Calculated properties

r2SCAN+rVV10 predicts that monolayer-H-terminated 4H-SiC(000-1), one H per surface C atom, after adsorbing 1.0 O per nm² (0.98 nm^2 surface supercell) (remark: a rebuilt layer, which a real surface needn't reach; from a provisional projection; on the hexagonally stacked one of this polytype's two terraces) has a pre-modification mean ICOHP of the back bonds to C that survive, at surface Si that becomes bonded to 1 added O of -7.16 eV and a mean ICOHP of remaining silicon–carbon back bonds after the modification at surface Si attached to 1 added O of -7.65 eV.